Ba₂O₆SnZr (space group No. 123), (001) in-plane biaxial strain of -0.5% by rigid-ion Morse (force field) -> lowest optical phonon at the zone centre (negative if imaginary) 97.71 cm⁻¹
Al₂CoRu (space group No. 99) by MACE-MPA-0 (machine-learned potential) -> lowest optical phonon at the zone centre (negative if imaginary) 70.30 cm⁻¹
As₂Ru₂Sr (space group No. 139) by DFT-PBEsol -> lowest optical phonon at the zone centre (negative if imaginary) 103.4 cm⁻¹
ordered Cd₀.₅Zn₀.₅S₀.₈₇₅Se₀.₁₂₅ (space group No. 156) by Stillinger-Weber (force field) -> lowest optical phonon at the zone centre (negative if imaginary) 31.60 cm⁻¹